Calculated properties

compound, space group, method, resistivity times mean free path along worst axis [×10⁻¹⁶ Ω m²]
BaBi2Cu2, "P4/nmm, tetragonal", r²SCAN+rVV10, 62.9